Simulation summary

At the PBEsol ΔSCF on r²SCAN+rVV10 geometries level, a C atom (bonded to 2 H, C and S) of intact adsorbed EtSH on bare NiAl(110) (coverage 1.08 per nm²) (remark: its lab check passed, but had no case like this) shows a C 1s core-electron binding energy (CEBE) from E_F on a scale anchored to one measured line of 285.34 eV.
At the r²SCAN+rVV10 level, perovskite BaTiO3 with 1 Zr for Ti in 8 formula units (stress-free, space group R3m) (remark: not checked against measurements) shows a Ti effective coordination number of 5, a largest deviation of Ti from its ideal lattice site of 0.20 Å, a mean bond distance around Zr of 2.090 Å, a minimum first-shell bond length R_min of Zr of 2.075 Å, a Zr effective coordination number of 6 and a largest deviation of Zr from its ideal lattice site of 0.06 Å.
According to ωB97X-D3(BJ), the gas-phase abstraction Pt(MeCp)(CH3)3 + CH3 → Pt(cyclo[C(CH2)CHCHCHCH])(CH3)3 + CH4 has an entropy of activation at 298 K with respect to the free reactants (doublet channel, 1 bar standard state) of -133.5 J/(mol K) and a zero-point energy correction to the activation enthalpy from separated reactants (doublet pathway) of -2.9 kJ/mol.
At the ωB97M-V/C-PCM//B3LYP-D4 with no outer waters and a literature proton hydration energy level, the acid ionization [NbO(C6H5O2)(OH)2(H2O)](aq) ⇌ H⁺(aq) + [NbO(C6H4O2)(OH)2(H2O)]⁻(aq) (ligand, in any protonation state: catecholate) (remark: the same calculation in ωB97M-V/SMD missed its lab check) shows an acid dissociation constant (pKa) at 25 °C of -1.5.
According to DFT (PBEsol), the band of the bend of OH bonded to two Zr (the lower in wavenumber of 2 such; 2 modes per cell) at the reacting site after the step O-H* + HfCl4 → O-HfCl3* + HCl on ZrO2(-111) (monoclinic, hydroxylated, 4.5 bridging OH/nm²) (A_cell = 1.3 nm²) (remark: such values missed their lab check in r2SCAN+rVV10; the product may have lower forms) has an intensity-weighted band centre (harmonic) of 713 cm-1.
At the r2SCAN meta-GGA level, an In atom (bonded to 5 O and 1 H; to 6 O without the defect; 1.98 Å from the defect) at an O vacancy holding one H (charge +1; as H on metal; the missing O was bonded to 1 In and 3 Ga; nearest metals Ga at 2.0 Å, In at 2.3 Å, Ga at 2.4 Å, Ga at 2.9 Å and In at 3.6 Å) in amorphous indium gallium oxide with an atomic In:Ga ratio of 1:5 (remark: such values missed their lab check, which had only other elements; a learned potential made the glass) shows a QCC C_Q for In-115 of 139 MHz and a η_Q of 0.63.
At the PBE0-D3(BJ) level, the gas-phase reaction TaCl5(NCMe) → TaCl5 + MeCN (NCMe: acetonitrile) (remark: not checked against measurements) shows a bond strength as the dissociation enthalpy at T = 298 K of 77.5 kJ/mol and a molar reaction entropy Δ_rS_m at 298 K and 1 bar of 152 J/(mol K).
According to HSE06-D3(BJ)//r²SCAN+rVV10 with a ωB97M-V cluster correction, the reaction O-H* + SiH2Cl2 → O-SiH2Cl* + HCl (first ligand exchange) on Si(100)-(2×1), with one OH and one H on each dimer, and every OH on the same side of the row (1.18 nm² cell) (remark: r2SCAN+rVV10 missed its lab check on barriers) has an activation energy E_a measured from the adsorbed state of 0.50 eV, a relative energy of the TS (separated reactants = 0) of -0.07 eV, a reverse barrier height measured from the adsorbed product state of 0.64 eV and an overall barrier for reaction and desorption, taken as the largest uphill energy difference from any earlier to any later state of 0.50 eV.